Computed values

SiO2 [P6222]
functional: PBE+D3(BJ)
remark: doubtful: it includes the strain energy of another functional's geometry
ΔH_f: -2.78 eV/atom
measured: SiO2 (alpha quartz, P3121): formation enthalpy -910.7 kJ/mol, or -3.146 eV/atom (single crystal, 298.15 K)

Ge2OF2 [C2/m]
functional: rev-vdW-DF2
atomic volume: 16.2 Å³ per atom

ZnSiSb2 [I-42d]
functional: PET-OMAD-S (machine-learned potential)
bulk elastic modulus: 52 GPa

CdCu2 [I4/mmm]
functional: PET-MAD-S 1.6 (machine-learned potential)
atomic volume: 14.3 Å³ per atom